First-principles data

Crystal & Symmetry & Functional & Pressure coefficient of the band gap dE_g/dP [meV/GPa] & Computed change in band gap per unit volumetric strain [eV] & Computed hydrostatic deformation potential of the lowest direct gap (dE/d ln V) [eV] & B [GPa] \\
\hline
ordered ZnGe0.5Si0.5N2 & I-42m, No. 121 & DFT-r2SCAN & 35.5 & -7.31 & -6.92 & 206 \\